First-principles data

1. orthorhombic Au3CuTi4 (space group Pmma): DFT-r2SCAN density 10.84 g/cm^3, E_compound − E_competing phases 22 meV/atom, cohesive energy (E_coh) 4.49 eV per atom, density of states at the Fermi level 0.64 per eV per atom